Simulation summary

Task: estimate the HSE06 result for a Si vacancy near the interface of pseudomorphic Si0.5Ge0.5 on Si(001) (2.0 Å into the Si from interface 1, at a site bonded to 4 Si) (remark: one site in one model; one charge is only metastable; a nearby site is lower; a lower state of another sort isn't counted; this method missed its lab check).
Answer: vertical trap level above E$_{V}$ of Si$_{0.5}$Ge$_{0.5}$, charge state +1 → 0 -0.19 eV, Franck-Condon relaxation energy in charge state 0 after the vertical transition from +1 0.24 eV and ΔQ = (Σ m$_{i}$ ΔR_i²)^½ between charge states +1 and 0 6.2 amu^½ Å